Relaxed structures from a DFT study of the reaction H2O → OH* + H* (dissociative adsorption) on bare Nb(110)

They can include metastable forms and reference structures, such as a clean host or a free molecule. Learned potentials proposed many of the starting structures, and made any amorphous part.

A slab (H2Nb64O), relaxed in r2SCAN+rVV10 with the first 32 atoms held:
67
Lattice="11.4108 0 0 -3.8036 10.7582 0 0 0 22.5" pbc="T T F"
Nb 0.951 1.345 6
Nb 3.804 1.345 6
Nb 6.656 1.345 6
Nb 9.509 1.345 6
Nb 0 4.034 6
Nb 2.853 4.034 6
Nb 5.705 4.034 6
Nb 8.558 4.034 6
Nb -0.951 6.724 6
Nb 1.902 6.724 6
Nb 4.755 6.724 6
Nb 7.607 6.724 6
Nb -1.902 9.413 6
Nb 0.951 9.413 6
Nb 3.804 9.413 6
Nb 6.656 9.413 6
Nb 0 0 8.329
Nb 2.853 0 8.329
Nb 5.705 0 8.329
Nb 8.558 0 8.329
Nb -0.951 2.69 8.329
Nb 1.902 2.69 8.329
Nb 4.755 2.69 8.329
Nb 7.607 2.69 8.329
Nb -1.902 5.379 8.329
Nb 0.951 5.379 8.329
Nb 3.804 5.379 8.329
Nb 6.656 5.379 8.329
Nb -2.853 8.069 8.329
Nb 0 8.069 8.329
Nb 2.853 8.069 8.329
Nb 5.705 8.069 8.329
Nb 0.951 1.347 10.657
Nb 3.806 1.349 10.673
Nb 9.503 1.345 10.664
Nb 6.645 1.353 10.669
Nb 0.006 4.034 10.665
Nb 2.862 4.027 10.675
Nb 5.702 4.031 10.673
Nb 8.56 4.032 10.653
Nb -0.951 6.723 10.661
Nb 1.903 6.718 10.663
Nb 4.752 6.723 10.655
Nb 7.606 6.721 10.658
Nb -1.899 9.416 10.657
Nb 0.955 9.412 10.651
Nb 3.802 9.418 10.663
Nb 6.657 9.413 10.662
Nb 0.001 0.001 12.894
Nb 2.869 0.007 12.866
Nb -0.951 2.69 12.898
Nb 1.892 2.691 12.884
Nb 7.617 2.684 12.877
Nb 0.921 5.401 12.906
Nb 3.795 5.39 12.883
Nb 6.652 5.365 12.866
Nb 9.508 5.376 12.899
Nb -2.85 8.067 12.89
Nb 0.003 8.072 12.898
Nb 2.851 8.068 12.898
Nb 5.704 8.067 12.894
Nb 1.914 10.746 12.877
Nb 4.776 10.742 12.908
Nb 4.751 2.694 13.089
O 4.745 2.702 15.392
H 4.67 1.805 15.749
H 5.559 3.091 15.744

A slab (H2Nb64O), relaxed in r2SCAN+rVV10 with the first 32 atoms held:
67
Lattice="11.4108 0 0 -3.8036 10.7582 0 0 0 22.5" pbc="T T F"
Nb 0.951 1.345 6
Nb 3.804 1.345 6
Nb 6.656 1.345 6
Nb 9.509 1.345 6
Nb 0 4.034 6
Nb 2.853 4.034 6
Nb 5.705 4.034 6
Nb 8.558 4.034 6
Nb -0.951 6.724 6
Nb 1.902 6.724 6
Nb 4.755 6.724 6
Nb 7.607 6.724 6
Nb -1.902 9.413 6
Nb 0.951 9.413 6
Nb 3.804 9.413 6
Nb 6.656 9.413 6
Nb 0 0 8.329
Nb 2.853 0 8.329
Nb 5.705 0 8.329
Nb 8.558 0 8.329
Nb -0.951 2.69 8.329
Nb 1.902 2.69 8.329
Nb 4.755 2.69 8.329
Nb 7.607 2.69 8.329
Nb -1.902 5.379 8.329
Nb 0.951 5.379 8.329
Nb 3.804 5.379 8.329
Nb 6.656 5.379 8.329
Nb -2.853 8.069 8.329
Nb 0 8.069 8.329
Nb 2.853 8.069 8.329
Nb 5.705 8.069 8.329
Nb 0.955 9.411 10.65
Nb 3.808 1.345 10.683
Nb 6.654 1.346 10.667
Nb 9.51 1.345 10.664
Nb 0.945 1.356 10.668
Nb 0.004 4.032 10.667
Nb 2.848 4.034 10.682
Nb 5.711 4.023 10.67
Nb 8.559 4.033 10.665
Nb -0.959 6.718 10.658
Nb 1.899 6.726 10.65
Nb 4.754 6.73 10.652
Nb 7.608 6.719 10.661
Nb -1.901 9.408 10.652
Nb 3.813 9.419 10.658
Nb 6.657 9.418 10.661
Nb 3.769 5.453 12.847
Nb -0.918 10.686 12.849
Nb -0.001 0.02 12.897
Nb -0.927 2.681 12.902
Nb 7.585 2.696 12.901
Nb 0.939 5.388 12.902
Nb 6.658 5.358 12.894
Nb 9.478 5.395 12.9
Nb -0.013 8.064 12.892
Nb 2.866 8.075 12.895
Nb 5.707 8.068 12.9
Nb 8.556 8.069 12.9
Nb 1.913 10.748 12.901
Nb 4.789 10.741 12.901
Nb 1.867 2.722 12.969
Nb 4.79 2.655 12.966
O 3.321 2.691 14.921
H 3.402 1.901 15.479
H 3.258 3.483 15.479

A slab (H2Nb64O), relaxed in r2SCAN+rVV10 with the first 32 atoms held:
67
Lattice="11.4108 0 0 -3.8036 10.7582 0 0 0 22.5" pbc="T T F"
Nb 0.951 1.345 6
Nb 3.804 1.345 6
Nb 6.656 1.345 6
Nb 9.509 1.345 6
Nb 0 4.034 6
Nb 2.853 4.034 6
Nb 5.705 4.034 6
Nb 8.558 4.034 6
Nb -0.951 6.724 6
Nb 1.902 6.724 6
Nb 4.754 6.724 6
Nb 7.607 6.724 6
Nb -1.902 9.413 6
Nb 0.951 9.413 6
Nb 3.804 9.413 6
Nb 6.656 9.413 6
Nb 0 0 8.329
Nb 2.853 0 8.329
Nb 5.705 0 8.329
Nb 8.558 0 8.329
Nb -0.951 2.69 8.329
Nb 1.902 2.69 8.329
Nb 4.754 2.69 8.329
Nb 7.607 2.69 8.329
Nb -1.902 5.379 8.329
Nb 0.951 5.379 8.329
Nb 3.804 5.379 8.329
Nb 6.656 5.379 8.329
Nb -2.853 8.069 8.329
Nb 0 8.069 8.329
Nb 2.853 8.069 8.329
Nb 5.705 8.069 8.329
Nb 0.944 1.346 10.65
Nb -0.003 4.039 10.649
Nb 8.563 4.03 10.649
Nb 3.817 1.343 10.669
Nb 6.656 1.345 10.665
Nb 9.509 1.335 10.656
Nb 2.85 4.042 10.684
Nb 5.708 4.028 10.684
Nb -0.95 6.734 10.656
Nb 1.903 6.724 10.667
Nb 4.741 6.726 10.67
Nb 7.615 6.724 10.65
Nb -1.897 9.415 10.659
Nb 0.95 9.415 10.664
Nb 3.804 9.413 10.664
Nb 6.653 9.412 10.658
Nb 1.814 2.699 12.844
Nb 6.747 5.37 12.845
Nb -0.001 0.001 12.899
Nb 2.874 0.003 12.894
Nb 5.691 0.015 12.902
Nb 7.626 2.679 12.901
Nb 10.462 2.675 12.895
Nb -1.901 5.394 12.893
Nb 0.935 5.39 12.903
Nb -2.85 8.068 12.9
Nb -0.032 8.097 12.903
Nb 2.867 8.052 12.904
Nb 5.688 8.065 12.892
Nb 4.79 10.732 12.9
Nb 4.805 2.659 12.959
Nb 3.754 5.413 12.962
O 4.279 4.038 14.903
H 3.504 3.837 15.454
H 5.046 4.222 15.469

A slab (H2Nb64O), relaxed in r2SCAN+rVV10 with the first 32 atoms held:
67
Lattice="11.4108 0 0 -3.8036 10.7582 0 0 0 22.5" pbc="T T F"
Nb 0.951 1.345 6
Nb 3.804 1.345 6
Nb 6.656 1.345 6
Nb 9.509 1.345 6
Nb 0 4.034 6
Nb 2.853 4.034 6
Nb 5.705 4.034 6
Nb 8.558 4.034 6
Nb -0.951 6.724 6
Nb 1.902 6.724 6
Nb 4.755 6.724 6
Nb 7.607 6.724 6
Nb -1.902 9.413 6
Nb 0.951 9.413 6
Nb 3.804 9.413 6
Nb 6.656 9.413 6
Nb 0 0 8.329
Nb 2.853 0 8.329
Nb 5.705 0 8.329
Nb 8.558 0 8.329
Nb -0.951 2.69 8.329
Nb 1.902 2.69 8.329
Nb 4.755 2.69 8.329
Nb 7.607 2.69 8.329
Nb -1.902 5.379 8.329
Nb 0.951 5.379 8.329
Nb 3.804 5.379 8.329
Nb 6.656 5.379 8.329
Nb -2.853 8.069 8.329
Nb 0 8.069 8.329
Nb 2.853 8.069 8.329
Nb 5.705 8.069 8.329
Nb 8.556 4.038 10.643
Nb -0.953 6.727 10.648
Nb 4.763 6.709 10.65
Nb 7.62 6.711 10.646
Nb -1.891 9.41 10.644
Nb 6.68 9.402 10.644
Nb 3.8 1.35 10.711
Nb 6.664 1.338 10.691
Nb 9.505 1.35 10.675
Nb 0.935 1.361 10.678
Nb 5.702 4.033 10.657
Nb -0.025 4.052 10.65
Nb 2.82 4.052 10.676
Nb 1.896 6.732 10.654
Nb 0.959 9.41 10.666
Nb 3.826 9.398 10.666
Nb 7.596 2.672 12.946
Nb 10.415 2.74 12.91
Nb 1.784 2.772 12.937
Nb 6.649 5.346 12.886
Nb 0.886 5.425 12.912
Nb 3.765 5.41 12.88
Nb 9.47 5.39 12.899
Nb 2.894 8.034 12.899
Nb 5.754 8.02 12.882
Nb -2.807 8.067 12.883
Nb 0.016 8.086 12.9
Nb -3.792 10.75 12.855
Nb 2.042 10.69 12.909
Nb 4.835 10.7 12.9
Nb 4.726 2.703 12.96
Nb -0.953 10.756 12.957
H 6.144 1.68 13.984
O 3.242 1.702 14.266
H 3.261 1.696 15.229

A slab (H2Nb64O), relaxed in r2SCAN+rVV10 with the first 32 atoms held:
67
Lattice="11.4108 0 0 -3.8036 10.7582 0 0 0 22.5" pbc="T T F"
Nb 0.951 1.345 6
Nb 3.804 1.345 6
Nb 6.656 1.345 6
Nb 9.509 1.345 6
Nb 0 4.034 6
Nb 2.853 4.034 6
Nb 5.705 4.034 6
Nb 8.558 4.034 6
Nb -0.951 6.724 6
Nb 1.902 6.724 6
Nb 4.755 6.724 6
Nb 7.607 6.724 6
Nb -1.902 9.413 6
Nb 0.951 9.413 6
Nb 3.804 9.413 6
Nb 6.656 9.413 6
Nb 0 0 8.329
Nb 2.853 0 8.329
Nb 5.705 0 8.329
Nb 8.558 0 8.329
Nb -0.951 2.69 8.329
Nb 1.902 2.69 8.329
Nb 4.755 2.69 8.329
Nb 7.607 2.69 8.329
Nb -1.902 5.379 8.329
Nb 0.951 5.379 8.329
Nb 3.804 5.379 8.329
Nb 6.656 5.379 8.329
Nb -2.853 8.069 8.329
Nb 0 8.069 8.329
Nb 2.853 8.069 8.329
Nb 5.705 8.069 8.329
Nb 0.954 1.341 10.641
Nb -0.974 6.735 10.645
Nb 7.598 6.726 10.644
Nb -1.913 9.426 10.645
Nb 6.658 9.41 10.647
Nb 3.807 1.346 10.657
Nb 6.688 1.327 10.677
Nb 9.533 1.327 10.651
Nb 0.004 4.029 10.674
Nb 2.845 4.041 10.691
Nb 5.709 4.03 10.712
Nb 8.574 4.017 10.679
Nb 1.88 6.739 10.666
Nb 4.747 6.727 10.665
Nb 0.942 9.428 10.652
Nb 3.81 9.406 10.654
Nb 2.86 0.033 12.886
Nb -0.909 2.64 12.909
Nb 7.724 2.606 12.938
Nb 1.914 2.705 12.945
Nb 0.87 5.437 12.899
Nb 3.666 5.447 12.909
Nb 9.498 5.385 12.857
Nb 5.69 8.05 12.897
Nb -0.047 8.116 12.886
Nb 2.813 8.102 12.899
Nb 8.511 8.068 12.882
Nb -3.765 10.746 12.895
Nb 1.941 10.727 12.881
Nb 4.819 10.715 12.913
Nb 4.782 2.676 12.961
Nb 6.66 5.379 12.959
H 3.362 3.7 13.983
O 6.268 3.674 14.268
H 6.255 3.678 15.231

A slab (H2Nb64O), relaxed in r2SCAN+rVV10 with the first 32 atoms held:
67
Lattice="11.4108 0 0 -3.8036 10.7582 0 0 0 22.5" pbc="T T F"
Nb 0.951 1.345 6
Nb 3.804 1.345 6
Nb 6.656 1.345 6
Nb 9.509 1.345 6
Nb 0 4.034 6
Nb 2.853 4.034 6
Nb 5.705 4.034 6
Nb 8.558 4.034 6
Nb -0.951 6.724 6
Nb 1.902 6.724 6
Nb 4.754 6.724 6
Nb 7.607 6.724 6
Nb -1.902 9.413 6
Nb 0.951 9.413 6
Nb 3.804 9.413 6
Nb 6.656 9.413 6
Nb 0 0 8.329
Nb 2.853 0 8.329
Nb 5.705 0 8.329
Nb 8.558 0 8.329
Nb -0.951 2.69 8.329
Nb 1.902 2.69 8.329
Nb 4.754 2.69 8.329
Nb 7.607 2.69 8.329
Nb -1.902 5.379 8.329
Nb 0.951 5.379 8.329
Nb 3.804 5.379 8.329
Nb 6.656 5.379 8.329
Nb -2.853 8.069 8.329
Nb 0 8.069 8.329
Nb 2.853 8.069 8.329
Nb 5.705 8.069 8.329
Nb 8.556 4.043 10.633
Nb -0.95 6.724 10.644
Nb 7.617 6.714 10.641
Nb -1.887 9.409 10.636
Nb 6.682 9.402 10.648
Nb 6.658 1.346 10.708
Nb 9.508 1.343 10.676
Nb 0.945 1.352 10.671
Nb 3.804 1.353 10.697
Nb -0.02 4.044 10.651
Nb 2.833 4.047 10.668
Nb 5.696 4.039 10.665
Nb 1.898 6.728 10.657
Nb 4.757 6.719 10.659
Nb 0.951 9.405 10.652
Nb 3.82 9.407 10.671
Nb 2.882 0.017 12.914
Nb 1.842 2.745 12.9
Nb 10.412 2.707 12.909
Nb 0.896 5.423 12.905
Nb 3.76 5.398 12.901
Nb 6.647 5.363 12.869
Nb 9.489 5.373 12.892
Nb 5.764 8.047 12.89
Nb -2.815 8.066 12.876
Nb 0.014 8.083 12.89
Nb 2.877 8.059 12.902
Nb -3.779 10.735 12.888
Nb 4.865 10.688 12.885
Nb 4.712 2.712 12.973
Nb 7.617 2.723 12.955
Nb 1.933 10.704 12.952
H 3.235 1.737 13.987
O 6.257 1.609 14.283
H 6.259 1.611 15.247
